First-principles data

Task: estimate the DFT-PBE result for Al substituting for Zn in Mg4CdZnO6 (P-3m1) (1 in 4) (remark: doubtful: it includes the strain energy of another functional's geometry).
Answer: substitution energy -2.2 eV

Q: What does r2SCAN+D3(BJ) give for Zn_Al in rhombohedral YInScAlO6 (R3) (1-in-4 replacement) (remark: doubtful: it includes the strain energy of another functional's geometry)?
A: The substitution energy is 6.4 eV.

Q: What does DFT-r2SCAN give for Pb_Ga in orthorhombic ordered In0.5Ga0.5As0.5Sb0.5 (Pmm2) (1-in-8 replacement)?
A: The substitution energy is 1.0 eV.

Q: What does MACE-MPA-0 (machine-learned potential) give for As_Se (site 1 of 2) in trigonal HfSeS (P-3m1) (1-in-16 replacement) (remark: doubtful: it includes the strain energy of another functional's geometry)?
A: The substitution energy is 1.8 eV.

Q: What does PET-OMat-S (machine-learned potential) give for Te_Br in tetragonal ordered CsI0.5Br0.5 (I4/mmm) (-0.8% biaxial strain in the (001) plane, 1/8 doping)?
A: The substitution energy is 2.7 eV.

Q: What does PET-OMat-S (machine-learned potential) give for Sn_Sc in rhombohedral scandium aluminum nitride ScAl5N6 (R3) (1-in-4 replacement)?
A: The substitution energy is 3.9 eV.

Task: estimate the rev-vdW-DF2 result for S_N (site 1 of 2) in hexagonal BN (P-6m2) (1-in-18 replacement) (remark: doubtful: the cell's symmetry or starting geometry may have kept it from a lower structure).
Answer: substitution energy 6.7 eV

Task: estimate the DFT-r2SCAN result for In substituting for Pb in PbCdTe2 (R-3m) (1 in 7) (remark: doubtful: it includes the strain energy of another functional's geometry).
Answer: substitution energy 0.3 eV

Task: estimate the DFT-r2SCAN result for Sb substituting for Se in PdSe2 (Pa-3) (1 in 16).
Answer: substitution energy -0.3 eV

Task: estimate the BLYP+D3 result for Sn substituting for Sb in a sheet of BiSbSeTe2 (1 in 4) (remark: doubtful: it includes the strain energy of another functional's geometry).
Answer: substitution energy 0.0 eV

Task: estimate the SevenNet-0 (machine-learned potential) result for N substituting for O in Li3OCl (Pm-3m) (1 in 8).
Answer: substitution energy 5.4 eV

Q: What does DFT-PBEsol give for S_N in rocksalt ZrN (1-in-16 replacement)?
A: The substitution energy is 2.3 eV.

Task: estimate the DFT-r2SCAN result for As substituting for Te (site 5 of 5) in In3GaGeTe5 (C2) (1 in 15).
Answer: substitution energy 0.4 eV

Task: estimate the MACE-MPA-0 (machine-learned potential) result for Se_As in trigonal InAl2P2As (P3m1) (1-in-9 replacement).
Answer: substitution energy -0.3 eV

Task: estimate the DFT (LDA) result for Pb_Sn in cubic Nb3Sn (1-in-8 replacement) (remark: doubtful: it includes the strain energy of another functional's geometry).
Answer: substitution energy 1.1 eV

Task: estimate the revPBE result for Pb_In in CuPt-ordered In0.5Ga0.5As (R3m) (1-in-7 replacement) (remark: doubtful: it includes the strain energy of another functional's geometry).
Answer: substitution energy 0.9 eV

Task: estimate the DFT-r2SCAN result for Ta_Nb in cubic niobium oxide NbO (Pm-3m) (1-in-12 replacement).
Answer: substitution energy 0.1 eV

Q: What does DFT-PBE give for Zr_Ta in cubic Ta (Im-3m) (1-in-32 replacement)?
A: The substitution energy is 0.5 eV.

Task: estimate the PET-OMat-S (machine-learned potential) result for Cd_Zn in rhombohedral ZnSiO3 (R32) (1-in-8 replacement).
Answer: substitution energy 1.5 eV

Task: estimate the DFT-PBEsol result for Pb_Al in cubic Laves phase CaAl2 (1-in-16 replacement) (remark: doubtful: it includes the strain energy of another functional's geometry).
Answer: substitution energy 0.3 eV

Q: What does PET-OMat-S (machine-learned potential) give for Si_P in rhombohedral CdSnPSb (R3m) (1-in-7 replacement)?
A: The substitution energy is 1.3 eV.

Q: What does SevenNet-0+D3(BJ) (machine-learned potential) give for Hg_Al (site 1 of 2) in monoclinic ordered Ga0.2Al0.8Sb (Cm) (1-in-12 replacement)?
A: The substitution energy is 0.4 eV.

Q: What does optB88-vdW give for Hf substituting for In in In3GaN4 (P-43m) (1 in 12) (remark: doubtful: it includes the strain energy of another functional's geometry)?
A: The substitution energy is -4.1 eV.

Q: What does MACE-MPA-0 (machine-learned potential) give for Zn substituting for In in CuInTe2 (I-42d) (1 in 8)?
A: The substitution energy is -0.1 eV.